According to r2SCAN+U, KSrCo2O4 (I-4) has a net spin moment of 0.12 μB/atom.

At the r2SCAN meta-GGA level, YRuB2 (Pnma, #62) shows a net spin moment of 0.00 μB/atom.